First-principles data

- HfZrO4 (space group Pc), Sc on Hf's site next to interstitial H, net spin 0 μB at charge 0 and 1 μB at charge -1: HSE06 (remark: one charge is never the lowest (negative U); the host also self-traps holes; such values missed their lab check) FWHM at 0 K of the luminescence from hole capture by a centre of charge -1 0.62 eV
- an N dangling bond (backed by three Ga) with added OH near the interface of Al2O3 on GaN(0001), 1.3 Å into the GaN from interface 2, the N face, (000-1), of GaN against Al2O3: r2SCAN (remark: one site in one model; its depth differs with its charge; this method missed its lab check) O–H separation at charge state 0 0.988 angstrom, harmonic O-H stretch frequency at charge 0 3232 1/cm, anharmonic ν(O-H), q = 0 2909 1/cm, harmonic ν̃(O–D) for defect charge 0 2353 1/cm, anharmonic O-D LVM wavenumber, q = 0 2184 1/cm
- bare Ta(110) surface, ordered monolayer of the phosphonic acid C11H26NO3P (R-PO(OH)2 → RPO3H* + ½ H2, R = 11-aminoundecyl), 5.21 molecules/nm², 2 per cell: rev-vdW-DF2 (remark: this kind of calculation missed its lab check) coating thickness t (highest atom of the surface before coating to highest atom of the monolayer, H ignored) 16.9 angstrom
- monoclinic HfO2 (space group P21/c), S on O's site next to Zr on Hf's site, charge -1, spin 1/2, on the O site with 3 Hf at a mean 2.08 Å, about C1 symmetry, nucleus: S with 3 Hf at 2.37 to 3.06 Å, 1 Zr at 2.40 Å and 2 O at 2.68 to 2.70 Å, part of the defect, 2.4 Å from the atom with the most spin: r2SCAN on HSE06 geometries (remark: the isotropic part lacks core polarization) isotropic component of the sulfur-33 hyperfine interaction -3.99 MHz, ³³S axial hyperfine coupling constant b (where A∥ = a + 2b) 0.33 MHz
- AlN, B_Al–Mg_Al center, net charge -1 e: r2SCAN (remark: such values missed their lab check) initial-state N 1s BE shift vs. pristine bulk (one atom, 1.0 Å from defect center) -0.72 eV, N 1s binding energy shift from the defect-free crystal in the initial-state approximation, for one atom 2.3 Å from the defect centre (lower value of 2 site types at this distance) -0.19 eV, N 1s BE(defective) − BE(pristine), initial state only, single atom, higher-valued of 2 kinds of site at 2.3 Å from the defect centre -0.12 eV, N 1s binding energy shift from the defect-free crystal in the initial-state approximation, for one atom 2.6 Å from the defect centre (lower value of 2 site types at this distance) -1.25 eV, N 1s BE(defective) − BE(pristine), initial state only, single atom, higher-valued of 2 kinds of site at 2.6 Å from the defect centre -1.10 eV, initial-state N 1s BE shift vs. pristine bulk (one atom, 3.1 Å from defect center) -0.14 eV
- HfO2 in the centrosymmetric orthorhombic Pbcn structure with lanthanum and yttrium substituting for 3.12% and 3.12% of the cations, respectively, and charge-balancing vacancies at 1.56% of the oxygen positions, cell and ions relaxed to zero stress, single Hf30LaYO63 SQS cell: HSE06 on r2SCAN+rVV10 geometries (remark: not checked against measurements) theoretical bandgap energy (counting any defect levels) 5.05 eV
- hydrolysis of the Ge-H bond of GeH2(SiH3)-H (a cluster model of SiGe) by water assisted by NH3 in aqueous solution, adduct-free direct pathway, 1 M etchant, 3 added explicit waters: ωB97M-V/C-PCM//B3LYP-D4 (remark: this method missed its lab check; the change with temperature is unreliable; ωB97M-V's barriers for Ge and SiGe are far above those from measured etch rates) log10 of the pseudo-first-order Eyring rate constant per bond in s⁻¹ at 80 °C and 1 mol/L etchant -11.5
- amorphous Ga-Zn mixed oxide with a molar Ga-to-Zn ratio of 1:1, O atom (bonded to 2 Ga and 1 Zn; 2.77 Å from the defect) at interstitial H (charge -1; as H on metal; nearest metals Zn at 1.7 Å, Zn at 1.7 Å, Ga at 2.6 Å, Ga at 3.0 Å and Zn at 3.4 Å): r2SCAN (remark: not checked against measurements; a learned potential made the glass; the structure isn't a minimum in HSE06; usually not the lowest form at this charge; without the cell's charged background, about 0.2 eV higher per unit of positive charge; with the core hole its sign may differ) O 1s binding energy shift in the initial-state approximation, relative to the O mean in the pristine film 0.23 eV, initial-state O 1s core-level binding energy shift relative to the same atom in the defect-free structure 0.02 eV
- monoclinic ZrO2, Ca_Zr–Ta_Zr center, charge -2, spin 1/2, about C1 symmetry, nucleus: Zr with 7 O at 2.07 to 2.27 Å, 3.46 Å from the atom with the most spin: DD-PBE0 on HSE06 geometries net spin within the atom's Voronoi cell 0.016 electrons
- hydroxylated β-Ga2O3(010), with 5.8 terminal OH and 5.8 bridging OH per nm², reaction O-H* + SiCl4 → O-SiCl3* + HCl (first ligand exchange), 1.37 nm² cell: transition-state theory on rev-vdW-DF2//r2SCAN+rVV10 (remark: r2SCAN+rVV10 missed its lab check on barriers; a higher saddle may lie on the way; other bonds change too) log10 k for the surface reaction of the adsorbed reactant (k in s⁻¹, 100 °C) 6.1, log10 k for the surface reaction of the adsorbed reactant (k in s⁻¹, 200 °C) 8.0, log10 k for the surface reaction of the adsorbed reactant (k in s⁻¹, 300 °C) 9.3, log10 k for the surface reaction of the adsorbed reactant (k in s⁻¹, 400 °C) 10.1
- one O2 molecule on monolayer h-BN (free-standing) with a bicyclic 10-atom pore, one H on each of its 8 edge atoms, relaxed defect has out-of-plane asymmetry, one face labeled upper, at the transition state for passing through it: r2SCAN+rVV10 (remark: the molecule can also react with the sheet) theoretical E_g at Γ (94-atom periodic sheet) 1.39 eV
- single rhodium adatom supported on monolayer SnS2 in the 1T phase: PBEsol (remark: the same calculation in r2SCAN+rVV10 missed its lab check on metal adatoms) ΔE_ads from the free atom (negative = exothermic) -5.708 eV
- Si (space group Fd-3m, no. 227), ordered alloy with Se substituting for 1 of 16 Si atoms, Si15Se (R3m), uncharged cell, stretched in the [111] direction with all other strains free to relax: r2SCAN (remark: the cell distorts with no load, and only one orientation of that was followed; a metastable form, as the cell has a lower one with no load) stored elastic energy at 15% elongation 180.6 meV atom⁻¹, stored elastic energy at 16.3% elongation 206.3 meV atom⁻¹, stored elastic energy at 17.5% elongation 230.9 meV atom⁻¹, stored elastic energy at 18.1% elongation 243.1 meV atom⁻¹, stored elastic energy at 18.8% elongation 255.3 meV atom⁻¹, stored elastic energy at 20% elongation 278.1 meV atom⁻¹
- bare RuO2(110), ordered monolayer of the carboxylic acid C19H38O2 (R-COOH → RCOO* + H*, R = octadecyl, H* on a surface anion), 5.1 molecules per nm², 2 per cell: BEEF-vdW on rev-vdW-DF2 geometries (remark: this kind of calculation missed its lab check; r2SCAN+rVV10's magnetism here may be an artefact; such changes were mostly too negative; not every molecule is bonded to the surface; protons moved, so the layer isn't quite the equation's product; without spin, though the layer may be magnetic) work function difference (coated minus uncoated) -1.10 eV
- substitutional Hf on one Al site 5.7 Å below the Al-terminated NiAl(100) surface: rev-vdW-DF2 (remark: this method missed its lab check on pure metals; the clean slab may be magnetic) reaction energy ΔE for host + Hf(s) → Hf-substituted host + Al(s) 0.85 eV
- amorphous In-Ga-Zn oxide (In:Ga:Zn = 1:3:6), O atom (bonded to 5 Zn; to 4 Zn without the defect; 3.09 Å from the defect) at an O vacancy with one H 2.5 Å away (charge -1; as H on metal; the missing O was bonded to 1 Ga and 2 Zn; the metals nearest to the vacant site are Zn at 1.3 Å, Ga at 1.7 Å, Ga at 2.8 Å, Zn at 2.9 Å and Zn at 3.4 Å): HSE06 on r2SCAN geometries (remark: such values missed their lab check; a learned potential made the glass; metals trap two of the electrons, and in HSE06 such forms are almost never as stable as charge +1) ¹⁷O NMR quadrupolar coupling parameter C_Q -1.16 MHz
- 4H-SiC (space group P63mc), vacancy of Si next to interstitial O, on the hexagonal site of Si, net spin 1 μB at charge +1 and 0 μB at charge 0: HSE06 (remark: the same atoms are lower as another defect; the spin is unsure; may be a broken-symmetry spin state; such values missed their lab check) Franck–Condon shift d_FC in charge state +1, from the geometry of charge state 0 0.52 eV, Huang–Rhys factor on the q = +1 potential energy surface, starting from the q = 0 structure 9.3, accepting-mode phonon energy ħΩ for charge state +1, along the +1/0 configuration coordinate 50 meV, Franck–Condon shift d_FC in charge state 0, from the geometry of charge state +1 1.03 eV, Huang–Rhys factor on the q = 0 potential energy surface, starting from the q = +1 structure 23, accepting-mode phonon energy ħΩ for charge state 0, along the +1/0 configuration coordinate 42 meV
- bare Ir(111), band of the wag of CH2 bonded to C and Ir (one mode per cell) at the reacting site after the step Pt(MeCp)Me3 → C9H15Pt* + H* (Pt(MeCp)Me3 dissociates at a C-H bond of the ring's methyl), 1.0 nm² cell: PBEsol (remark: not checked against measurements; the product may have lower forms) surface-normal component of the infrared intensity per cell 1.2 km/mol
- amorphous In-Zn mixed oxide with a molar In-to-Zn ratio of 1:5, O atom (neighbours Zn at 2.04 Å (which has 4 O), Zn at 2.06 Å (4 O), Zn at 2.07 Å (4 O), In at 2.36 Å (6 O), In at 2.52 Å (6 O)), no defects, quench #5, broadening = 1 eV, energy calibrated to expt. ZnO peak: r2SCAN with a full core hole (remark: such values missed their lab check; a learned potential made the glass) O K-edge XANES onset energy at σ = 0.25 Mb 531.71 eV, centroid energy of the O K-edge absorption spectrum between 528 and 548 eV 538.04 eV, X-ray absorption peak energy E_p (O K edge, 1st of 2 peaks) 533.4 eV, energy of the 2nd of 2 peaks in the O K-edge XANES 537.4 eV
- diffusion of N toward the bulk at the Si/Ti-terminated Ti5Si3(0001) surface, most weakly bound atom of a 10.4 atoms/nm² N adlayer (5 per cell), the rest remaining adsorbed, from its most stable subsurface site within 2.15 Å of the surface to its most stable site at a depth of 2.15–4.3 Å: BEEF-vdW on rescaled rev-vdW-DF2 geometries (remark: not checked against measurements; metastable, as a structure with one of the layer's atoms under the surface lies lower; a lower minimum on the outer side makes the barrier from there higher; not the effective barrier, as the route passes a lower minimum that would trap the atom) saddle-point energy relative to the initial site, ZPE not included 2.33 eV
- intermediate of the gas-phase ligand exchange Pt(acac)2 + AlI3 → Pt(acac)I + Al(acac)I2, singlet, with both the old and the new bonds, off the path; acac: acetylacetonate: ωB97X-D3(BJ) Al–O distance (bond formed in the reaction) 1.88 angstrom, Al-O Mayer bond order (bond formed by the reaction) 1.28
- clean W(110) surface, surface W atom (bonded to 10 W, and to Cl of the adsorbate; level with the adsorbate-free surface's top heavy atom; one of 3 alike) beside intact adsorbed SiCl4, at a coverage of 0.88/nm²: r2SCAN on r2SCAN+rVV10 geometries (remark: at best metastable, as a reacted form is lower) initial-state Bader charge of W (no core hole) 0.04 e, net Bader charge of the core-ionized tungsten atom, core-hole charge included -0.54 e
- In at the coincidence boundary between Cu (111) and hexagonal wurtzite AlN (000-1) terminated by N, areal solute density 1/0.72 nm⁻², commensurate 13:9 surface cells, θ = 13.9°, ε(AlN) = -2.2%, -2.2%: PBEsol (remark: the same calculation in r2SCAN missed its lab check; an idealized interface, with no sites tried inside the AlN; the cell's two interfaces act on each other across the thin layer; the fracture surfaces are metastable; the conductor would break within itself first; includes a transfer of charge that parted faces wouldn't have) Rice-Wang ΔW_sep per solute, solute retained on the cleaved AlN surface (< 0 embrittling) -2.10 eV
- aqueous-phase [ReO3(C2H4O2)(OH)], trigonal bipyramidal, singlet, ligand bound by 1 carboxyl O, protonated at carboxyl O; ligand, in any protonation state: acetate: ωB97M-V/SMD//B3LYP-D4 with 12 explicit outer waters total outer-water charge (IAO) 0.18 e
- Cu (space group Fm-3m, no. 225), cleavage along a (111) plane doped with Ag at Cu sites, 1 Ag per 2 primitive in-plane unit cells (planar density 9.04 × 10¹⁴ cm⁻²), electrically neutral cell, cleaved between layers initially 2.06 Å apart, Ag on the relaxed fracture surface: r2SCAN net Bader charge of silver -0.08 e, minimum Ag-Ag distance 2.527 angstrom, Ag height above the topmost host atom 0.41 angstrom
- 2H-MoTe2 (space group P63/mmc), La on Mo's site: HSE06 (remark: less sure for a partly filled d or f shell; a charge may not be stable; not checked against measurements) (2-/3-) thermodynamic transition level above the valence band edge 1.07 eV, (2-/3-) thermodynamic transition level below the conduction band edge 0.14 eV
- SiH3 adsorbed on Co/Si-terminated CoSi(100) precovered with 0.6 iPr-dad per nm², 1.56 nm² cell, iPr-dad: 1,4-diisopropyl-1,4-diazabutadiene: rev-vdW-DF2 (remark: this method missed its lab check on clean surfaces) formation energy ΔE_f with respect to gaseous SiH4 and H2 -1.39 eV
- bare (110) facet of GaP, etch step (*Cl)2(*PH)GaCl → the surface without it + GaCl3(g) (GaCl3 leaving; once the site has reacted with 3 HCl), cell area 1.25 nm²: rev-vdW-DF2//r2SCAN+rVV10 (remark: not checked against measurements; no saddle was found) E_act 1.60 eV
- reaction Mo(cyclo[CCHCHCHCH])(Cp)* → Mo(Cp)* + cyclo[CCHCHCHCH]* on Si-terminated Mo5Si3(110): rev-vdW-DF2 (remark: this method puts whole depositions too far uphill) reaction energy E_rxn, non-interacting separate adsorbates -0.04 eV
- ordered In0.25Al0.75As (space group P-43m, no. 215), W_Al, alloy with ordered site occupancies: r2SCAN (remark: the spin is unsure) number of unpaired electrons per defect of charge +2 1, number of unpaired electrons per defect of charge +1 2, number of unpaired electrons per defect of charge 0 3, W local moment for q = +2 (PAW sphere) 0.93 μB, W local moment for q = +1 (PAW sphere) 1.61 μB, W local moment for q = 0 (PAW sphere) 2.21 μB
- O2 adsorbed on Al-terminated Ni2Al3(10-11): rev-vdW-DF2 (remark: some starts fell apart, so it may be short-lived) smallest bond length between O of the adsorbate and Al of the surface 1.85 angstrom, d(O–O) in the adsorbate 1.53 angstrom
- ordered Ga0.25Al0.75P (space group P-43m, no. 215), B_i, ordered alloy, under the most favorable growth conditions for the defect, Δμ_B = -0.2 eV relative to the elemental phase: r2SCAN with HSE06 band edges (remark: a lower state may be missing; not checked against measurements) defect formation energy at mid-gap 3.90 eV